Simulation summary

fluorinated (111) facet of bixbyite In2O3 carrying 3.4 F per square nanometre, ligand transfer F* + HBr → Br* + HF, which hands Br to a top In atom (originally bonded to 3 O and 3 F), 1.78 nm² cell / r2SCAN+rVV10 / Br-In separation at the saddle point (bond formed in the reaction): 3.01 angstrom / H-F separation at the saddle point (bond formed in the reaction): 1.39 angstrom / r(H-Br) at the TS, bond broken: 1.51 angstrom / length of the shortest of 3 scissile F-In bonds in the transition-state geometry: 2.25 angstrom / F–In separation at the saddle point (longest of 3 bonds broken in the reaction): 2.88 angstrom / lower bound on the barrier's imaginary frequency along the reaction coordinate at the transition state: 95 1/cm